First-principles data

InY2Pd3 [P4/mmm] by r2SCAN (remark: doubtful: the k-mesh, or the interpolation on it, may be too coarse) => DOS within ~0.2 eV of E_F 0.498 states/eV per atom
ZrCoZn5 [P4/mmm], -1.6% biaxial strain in the (001) plane by SCAN+rVV10 => DOS within ~0.2 eV of E_F 0.663 states/eV per atom
CuInSn [F-43m], +2% uniaxial strain along [100], other dimensions held by r2SCAN => DOS within ~0.2 eV of E_F 0.349 states/eV per atom, ⟨v_F⟩ 11.81 10⁵ m/s
AuAg2Sn2 [Pmma] by SCAN => DOS within ~0.2 eV of E_F 0.320 states/eV per atom
LiPd2Sb [Fm-3m], on the lattice of YPd2Sb by rSCAN => DOS within ~0.2 eV of E_F 0.480 states/eV per atom, ⟨v_F⟩ 6.878 10⁵ m/s
Ba2Cu2MnO2Se2 [I4/mmm] by PBEsol => DOS within ~0.2 eV of E_F 0.309 states/eV per atom, spin polarization around the Fermi energy -78.53 %, maximum spin magnetic moment on a single atom 3.556 μ_B
MnCr2SiSe6 [R3], +2% biaxial strain in the (0001) plane by LDA => DOS within ~0.2 eV of E_F 0.303 states/eV per atom, spin polarization around the Fermi energy 32.56 %, maximum spin magnetic moment on a single atom 4.236 μ_B
SnSi2 [P6422] by PBEsol (remark: doubtful) => DOS within ~0.2 eV of E_F 0.532 states/eV per atom
NbSnSe4 [C2/m] by rev-vdW-DF2 => DOS within ~0.2 eV of E_F 0.435 states/eV per atom
Mg4ScAg5 [P4/mmm] by TM => DOS within ~0.2 eV of E_F 0.417 states/eV per atom
Ti3MoSi4 [Pmmm], +3% biaxial strain in the (001) plane by r2SCAN => DOS within ~0.2 eV of E_F 0.543 states/eV per atom, strain energy per atom 13.41 meV per atom, mean in-plane stress σ_∥ (positive = tensile) 5.276 GPa
TaNi3 [Pmmn], -1.5% biaxial strain in the (001) plane by OFR2 => DOS within ~0.2 eV of E_F 0.599 states/eV per atom